Simulation summary

We ran rev-vdW-DF2 on the reaction MoONCl2* → MoOCl2* + N* on Mo/N-terminated β-Mo2N(001) (remark: this method missed its lab check) and found that its energy barrier for the surface reaction from the adsorbed initial state is 1.73 eV.
When an O atom (bonded to 2 In and 1 Ga; 3.51 Å from the defect) at interstitial H (charge +1; as a hydroxyl; nearest metals Zn at 2.5 Å, In at 2.7 Å, Zn at 2.7 Å, In at 2.8 Å and Zn at 2.8 Å) in amorphous In-Ga-Zn-O (In:Ga:Zn = 3:1:1) is calculated with HSE06 on r²SCAN geometries (remark: such values missed their lab check; a learned potential made the glass), the ¹⁷O quadrupole coupling constant (C_Q) is 3.93 MHz.
We ran r²SCAN on N_O–Ti_Hf in m-hafnium oxide (charge +2, at a 3-fold site of O, C1 symmetry, atom: the defect's N, with 1 O, 1 Ti and 1 Hf as neighbours) and found that its on-site IFC along the stiffest principal axis (rest of the lattice fixed) is 29.6 eV/Å², its on-site IFC (intermediate axis, other atoms fixed) is 16.3 eV/Å² and its smallest eigenvalue of the on-site force-constant matrix with all other atoms held fixed is 7.05 eV/Å².
When gaseous InMe2(NiPr2) (name: (diisopropylamido)dimethylindium) is calculated with binary-encounter-Bethe (BEB) theory on Hartree-Fock orbitals with an ωB97M-V threshold (remark: not checked against measurements), the maximum total electron-impact ionization cross section is 28.5 Å² and the position of the maximum in the electron ionisation cross-section is 76 eV.
We ran a collision-limit estimate on CCSD(T)//PBE0-D3(BJ) on the gas-phase reaction NiCl2(OMe2) → NiCl2 + Me2O (remark: not checked against measurements; the program warned about an electronic state) and found that its log10 of an upper bound on the high-pressure rate constant in s⁻¹ at 200 °C is 4.4, its log10 of an upper bound on the high-pressure rate constant in s⁻¹ at 300 °C is 6.5 and its log10 of an upper bound on the high-pressure rate constant in s⁻¹ at 400 °C is 8.0.
We ran r²SCAN on single hydrogen atom at an oxygen vacancy site in amorphous In-Ga-Zn oxide, cation ratio In:Ga:Zn = 2:1:3 (q = +1, d(H–Ga) = 1.58 Å, d(H–Zn) = 2.05 Å, d_min(H···O) = 2.40 Å) (remark: a learned potential made the glass; this method's wavenumbers just missed their lab check) and found that its highest hydrogen mode frequency, harmonic is 1776 cm^-1 and its q_Bader(H) is -0.45 e.
We ran r²SCAN on an In atom (bonded to 6 O; 3.88 Å from the defect) at interstitial H (charge -1; as a hydroxyl; nearest metals Ga at 2.4 Å, Zn at 2.6 Å, Ga at 2.6 Å, In at 2.7 Å and In at 2.9 Å) in amorphous InGaZnO4 (cooled at 3 K/ps) (remark: not checked against measurements; a learned potential made the glass; metals trap two of the electrons, and in HSE06 such forms are almost never as stable as charge +1; includes a lasting rearrangement of the glass; without the cell's charged background, about 0.2 eV higher per unit of positive charge; with the core hole its sign may differ) and found that its initial-state In 1s core-level shift (CLS) from the mean In binding energy in the defect-free film is -0.04 eV and its In 1s BE shift (initial state only, same atom, defective minus pristine) is 0.15 eV.
We ran harmonic transition-state theory on optB88-vdW//rev-vdW-DF2 on the elementary step MoOCl4* → MoCl4* + O* on O-covered Mo(321) with 10.8 preadsorbed O atoms per nm² (supercell area of 1.11 nm²) (remark: the same calculation in rev-vdW-DF2 missed its lab check on clean surfaces' barriers; the layer rearranges into a higher form than its reference, and a lower one may exist; it may split as it lands; the barrier may be far too high, as the top wasn't joined to the reactant; no saddle, as the path falls straight to the products; may be too fast, as any rise to the separated fragments isn't counted) and found that its log10 of the forward rate coefficient in s⁻¹ at 200 °C is 5.8, its log10 of the forward rate coefficient in s⁻¹ at 300 °C is 6.9 and its log10 of the forward rate coefficient in s⁻¹ at 400 °C is 7.8.